Computed values

With r2SCAN, we obtain for the P21/c monoclinic phase of Hf0.25Zr0.75O2 with Y dopants at 6.25% of cation sites and charge-neutralizing O vacancies at 1.56% of sites (stress-free, one quasi-random Zr23Hf7Y2O63 cell) (remark: not checked against measurements) an energy referenced to the polar Pca21 structure of -45.1 meV per formula unit.